| compound | symmetry | method | calculated bandgap energy [eV] |
|---|---|---|---|
| Cl3 Ge1 Mg1 P1 | Pm | hybrid DFT (HSE06) | 3.2 |
| Na₅LuW₄O₁₆ (sodium lutetium tungsten oxide) | C2/m | DFT (LDA) | 4.8 |